Simulation summary

WC gives a neutral C interstitial in WP (P-6m2) (36-atom cell) an electronic DOS in a window of about ±0.4 eV centered on the Fermi energy of 0.396 states/eV per atom.